| formula | case | functional | remark | result |
|---|---|---|---|---|
| amorphous In-Zn oxide (In:Zn = 1:1) | Zn atom (bonded to 5 O; 2.68 Å from the defect) at interstitial H (charge -1; as a hydroxyl; nearest metals Zn at 2.5 Å, Zn at 2.6 Å, Zn at 2.7 Å, In at 2.8 Å and Zn at 3.0 Å) | r²SCAN | not checked against measurements; a learned potential made the glass; it may ionize in a larger cell; metals trap two of the electrons, and in HSE06 such forms are almost never as stable as charge +1; includes a lasting rearrangement of the glass; without the cell's charged background, about 0.2 eV higher per unit of positive charge; with the core hole its sign may differ | initial-state contribution to the Zn 1s binding energy shift from the average over Zn atoms in the defect-free film -0.02 eV; Zn 1s binding energy shift in the initial-state approximation, relative to the same atom without the defect -0.24 eV |
| melt-quenched amorphous InGaZnO4 (quench rate 270 K/ps) | Zn atom (bonded to 5 O; 3.39 Å from the defect) at an O vacancy holding one H (charge +1; as H on metal; the missing O was bonded to 2 In, 1 Ga and 1 Zn; nearest metals Ga at 1.8 Å, Zn at 2.2 Å, In at 2.6 Å, In at 2.8 Å and Ga at 3.3 Å) | r²SCAN | not checked against measurements; a learned potential made the glass; without the cell's charged background, about 0.2 eV higher per unit of positive charge; with the core hole its sign may differ | initial-state contribution to the Zn 1s binding energy shift from the average over Zn atoms in the defect-free film 0.09 eV; Zn 1s binding energy shift in the initial-state approximation, relative to the same atom without the defect 0.18 eV |
| a-InGaZnO (In:Ga:Zn = 2:2:1) | Zn atom (neighbours O at 1.87, 1.98, 2.02 and 2.03 Å; nearest metal Zn at 3.08 Å), quenched structure 1, no defects | r²SCAN | not checked against measurements; a learned potential made the glass | initial-state contribution to the Zn 1s binding energy shift from the average over Zn atoms in the defect-free film -0.02 eV |
| a-InGaZnO (In:Ga:Zn = 3:1:1) | Zn atom (bonded to 4 O; 2.56 Å from the defect) at an O vacancy holding two H (charge +2; as one H on metal and a hydroxyl; the missing O was bonded to 1 In and 3 Zn; nearest metals In at 2.0 Å, Zn at 2.1 Å, Zn at 2.3 Å, Zn at 2.8 Å and Zn at 3.1 Å) | r²SCAN | not checked against measurements; a learned potential made the glass; without the cell's charged background, about 0.2 eV higher per unit of positive charge; with the core hole its sign may differ | initial-state contribution to the Zn 1s binding energy shift from the average over Zn atoms in the defect-free film 0.34 eV; Zn 1s binding energy shift in the initial-state approximation, relative to the same atom without the defect 0.37 eV |
| amorphous In-Zn-O with In:Zn = 1:5 | Zn atom (bonded to 4 O; 3.44 Å from the defect) at interstitial H (charge -1; as H on metal; nearest metals Zn at 1.6 Å, Zn at 1.7 Å, Zn at 2.7 Å, Zn at 2.7 Å and Zn at 2.8 Å) | r²SCAN | not checked against measurements; a learned potential made the glass; usually not the lowest form at this charge; without the cell's charged background, about 0.2 eV higher per unit of positive charge; with the core hole its sign may differ | initial-state contribution to the Zn 1s binding energy shift from the average over Zn atoms in the defect-free film 0.14 eV; Zn 1s binding energy shift in the initial-state approximation, relative to the same atom without the defect 0.07 eV |
| a-InGaZnO (In:Ga:Zn = 4:2:3) | Zn atom (bonded to 4 O; 2.77 Å from the defect) at an O vacancy holding two H (charge +2; as one H on metal and a hydroxyl; the missing O was bonded to 3 In; nearest metals In at 2.1 Å, In at 2.5 Å, Zn at 2.8 Å, In at 2.9 Å and Zn at 3.4 Å) | r²SCAN | not checked against measurements; a learned potential made the glass; without the cell's charged background, about 0.2 eV higher per unit of positive charge; with the core hole its sign may differ | initial-state contribution to the Zn 1s binding energy shift from the average over Zn atoms in the defect-free film 0.34 eV; Zn 1s binding energy shift in the initial-state approximation, relative to the same atom without the defect 0.08 eV |
| a-InGaZnO (In:Ga:Zn = 1:3:6) | Zn atom (bonded to 5 O; 3.89 Å from the defect) at interstitial H (charge -1; as H on metal; nearest metals Zn at 1.7 Å, Zn at 1.7 Å, Zn at 2.9 Å, Ga at 3.0 Å and Zn at 3.3 Å) | r²SCAN | not checked against measurements; a learned potential made the glass; usually not the lowest form at this charge; includes a lasting rearrangement of the glass; without the cell's charged background, about 0.2 eV higher per unit of positive charge; with the core hole its sign may differ | initial-state contribution to the Zn 1s binding energy shift from the average over Zn atoms in the defect-free film -0.12 eV; Zn 1s binding energy shift in the initial-state approximation, relative to the same atom without the defect 0.05 eV |
| a-InGaZnO (In:Ga:Zn = 2:1:1) | Zn atom (bonded to 4 O; 3.86 Å from the defect) at interstitial H (charge -1; as H on metal; nearest metals Ga at 1.6 Å, Zn at 2.4 Å, In at 2.7 Å, In at 3.3 Å and In at 3.3 Å) | r²SCAN | not checked against measurements; a learned potential made the glass; usually not the lowest form at this charge; without the cell's charged background, about 0.2 eV higher per unit of positive charge; with the core hole its sign may differ | initial-state contribution to the Zn 1s binding energy shift from the average over Zn atoms in the defect-free film -0.10 eV; Zn 1s binding energy shift in the initial-state approximation, relative to the same atom without the defect 0.13 eV |
| amorphous In-Zn-O with In:Zn = 1:3 | Zn atom (neighbours O at 1.97, 2.05, 2.14, 2.17 and 2.17 Å; nearest metal Zn at 2.78 Å), quenched structure 1, no defects | r²SCAN | not checked against measurements; a learned potential made the glass | initial-state contribution to the Zn 1s binding energy shift from the average over Zn atoms in the defect-free film -0.16 eV |
| a-InGaZnO (In:Ga:Zn = 2:1:3) | Zn atom (bonded to 4 O; 3.72 Å from the defect) at an O vacancy holding one H (charge +1; as H on metal; the missing O was bonded to 2 In and 2 Zn; nearest metals In at 1.9 Å, Zn at 1.9 Å, In at 2.4 Å, Zn at 2.4 Å and Zn at 3.7 Å) | r²SCAN | not checked against measurements; a learned potential made the glass; without the cell's charged background, about 0.2 eV higher per unit of positive charge; with the core hole its sign may differ | initial-state contribution to the Zn 1s binding energy shift from the average over Zn atoms in the defect-free film 0.30 eV; Zn 1s binding energy shift in the initial-state approximation, relative to the same atom without the defect 0.24 eV |
| amorphous Ga-Zn oxide (Ga:Zn = 1:2) | Zn atom (bonded to 4 O; 2.98 Å from the defect) at an O vacancy holding one H (charge +1; as H on metal; the missing O was bonded to 4 Zn; nearest metals Zn at 1.8 Å, Zn at 2.0 Å, Zn at 2.5 Å, Zn at 3.0 Å and Ga at 3.0 Å) | r²SCAN | not checked against measurements; a learned potential made the glass; without the cell's charged background, about 0.2 eV higher per unit of positive charge; with the core hole its sign may differ | initial-state contribution to the Zn 1s binding energy shift from the average over Zn atoms in the defect-free film 0.23 eV; Zn 1s binding energy shift in the initial-state approximation, relative to the same atom without the defect 0.02 eV |
| amorphous In-Ga-Zn oxide (In:Ga:Zn = 5:1:6) | Zn atom (bonded to 4 O; 2.75 Å from the defect) at interstitial H (charge -1; as H on metal; nearest metals Zn at 1.7 Å, Zn at 1.8 Å, Zn at 2.7 Å, Zn at 3.1 Å and Zn at 3.2 Å) | r²SCAN | not checked against measurements; a learned potential made the glass; usually not the lowest form at this charge; without the cell's charged background, about 0.2 eV higher per unit of positive charge; with the core hole its sign may differ | initial-state contribution to the Zn 1s binding energy shift from the average over Zn atoms in the defect-free film 0.23 eV; Zn 1s binding energy shift in the initial-state approximation, relative to the same atom without the defect 0.05 eV |
| a-InGaZnO (In:Ga:Zn = 5:1:3) | Zn atom (bonded to 4 O; 3.37 Å from the defect) at interstitial H (charge -1; as a hydroxyl; nearest metals Ga at 2.4 Å, Ga at 2.5 Å, In at 2.6 Å, Zn at 3.0 Å and In at 3.1 Å) | r²SCAN | not checked against measurements; a learned potential made the glass; it may ionize in a larger cell; metals trap two of the electrons, and in HSE06 such forms are almost never as stable as charge +1; includes a lasting rearrangement of the glass; without the cell's charged background, about 0.2 eV higher per unit of positive charge; with the core hole its sign may differ | initial-state contribution to the Zn 1s binding energy shift from the average over Zn atoms in the defect-free film 0.34 eV; Zn 1s binding energy shift in the initial-state approximation, relative to the same atom without the defect 0.30 eV |
| amorphous In-Ga-Zn oxide (In:Ga:Zn = 1:1:2) | Zn atom (bonded to 4 O; 3.98 Å from the defect) at interstitial H (charge -1; as H on metal; nearest metals Zn at 1.7 Å, Ga at 1.7 Å, Zn at 2.9 Å, Zn at 3.0 Å and In at 3.3 Å) | r²SCAN | not checked against measurements; a learned potential made the glass; usually not the lowest form at this charge; includes a lasting rearrangement of the glass; without the cell's charged background, about 0.2 eV higher per unit of positive charge; with the core hole its sign may differ | initial-state contribution to the Zn 1s binding energy shift from the average over Zn atoms in the defect-free film 0.31 eV; Zn 1s binding energy shift in the initial-state approximation, relative to the same atom without the defect 0.12 eV |
| a-InGaZnO (In:Ga:Zn = 1:3:2) | Zn atom (neighbours O at 2.01, 2.01, 2.09, 2.10 and 2.21 Å; nearest metal Ga at 2.88 Å; 2.74 Å from the defect) at an O vacancy (charge +2; the missing O was bonded to 2 In and 1 Zn; nearest metals In at 2.2 Å, In at 2.5 Å, Zn at 2.7 Å, Ga at 3.4 Å and Ga at 3.5 Å) | r²SCAN | not checked against measurements; a learned potential made the glass; includes a lasting rearrangement of the glass; without the cell's charged background, about 0.2 eV higher per unit of positive charge; with the core hole its sign may differ | initial-state contribution to the Zn 1s binding energy shift from the average over Zn atoms in the defect-free film 0.27 eV; Zn 1s binding energy shift in the initial-state approximation, relative to the same atom without the defect 0.67 eV |